| Formula | Symmetry | System | Method | Result |
|---|---|---|---|---|
| Ba2Nb13ZnO18 | Fmm2 | - | HSE06 | density of states within about 0.4 eV of the Fermi level 0.184 states/eV per atom |
| Hf4CN | Cmmm | - | PBEsol | density of states within about 0.4 eV of the Fermi level 0.493 states/eV per atom |
| Hf3NbS8 | P-3m1 | neutral S interstitial, 36-atom cell | r2SCAN+rVV10 | density of states within about 0.4 eV of the Fermi level 0.198 states/eV per atom |
| TaFeCo4 | F-43m | - | EV93 | density of states within about 0.4 eV of the Fermi level 1.191 states/eV per atom; spin polarisation near the Fermi level -59.32 %; largest spin moment on one atom 2.655 μB |
| Ta5Nb5C2N3 | P3m1 | point defect Ge_C (site 1 of 2), 16.7% Ge | r2SCAN+SOC | density of states within about 0.4 eV of the Fermi level 0.390 states/eV per atom |
| TiNb2TaC4 | P4/mmm | - | r2SCAN | density of states within about 0.4 eV of the Fermi level 0.338 states/eV per atom |
| Y2Ni4CuAs3 | P-4m2 | - | HISS | density of states within about 0.4 eV of the Fermi level 0.306 states/eV per atom |
| AuAg4CuSn4 | Pm | point defect Pb_Sn (next to 4 Ag, 1 Au, 2 Cu and 3 Sn), 25% Pb | WC | density of states within about 0.4 eV of the Fermi level 0.352 states/eV per atom |
| Sr2Cu4InGe3 | P-4m2 | neutral point defect V_Ge (4-fold site), 30-atom cell | r2SCAN | density of states within about 0.4 eV of the Fermi level 0.444 states/eV per atom |
| CaPd2GeSi | I4mm | point defect Ga_Si, 1 in 5 | SG4 | density of states within about 0.4 eV of the Fermi level 0.517 states/eV per atom |
| BaAuAl2Ge | I4mm | point defect Sb_Ge, 1 in 5 | optB88-vdW | density of states within about 0.4 eV of the Fermi level 0.320 states/eV per atom |
| TiNbO4 | Pmma | - | r2SCAN+D3(BJ) | density of states within about 0.4 eV of the Fermi level 0.331 states/eV per atom; spin polarisation near the Fermi level 73.08 %; largest spin moment on one atom 0.323 μB |
| Ca2In8Ga | Cmmm | Ge substituting for In (site 3 of 3), 1 in 24 | HSE06 | density of states within about 0.4 eV of the Fermi level 0.392 states/eV per atom |
| Ta2PtNiCu2Al2 | P-4m2 | - | SG4 | density of states within about 0.4 eV of the Fermi level 0.470 states/eV per atom |
| PtNi7Ge5Si3 | Pm | point defect Fe_Ni (site 2 of 7), 1 in 14 | vdW-DF2 | density of states within about 0.4 eV of the Fermi level 0.334 states/eV per atom |
| Al3N2As | P6_3mc | - | r2SCAN+SOC | density of states within about 0.4 eV of the Fermi level 0.082 states/eV per atom |